| Crystal | System | Method | Remark | ⁷¹Ga quadrupole coupling constant (C_Q) [MHz] | ηQ |
|---|---|---|---|---|---|
| amorphous InGaZnO4 | Ga atom (bonded to 4 O; 3.47 Å from the defect) at an O vacancy (charge +2; the missing O was bonded to 1 In and 3 Zn; nearest metals Zn at 2.0 Å, Zn at 2.1 Å, In at 2.3 Å, Zn at 2.6 Å and In at 3.2 Å) | r²SCAN | such values missed their lab check; a learned potential made the glass | 13.7 | 0.50 |